Computed values

Crystal, Space group, Functional, Lowest q = 0 optical phonon frequency ν_opt (minus sign if imaginary) [cm^-1]
Na3InCl6, R3, PET-OMat-S (machine-learned potential), 73.31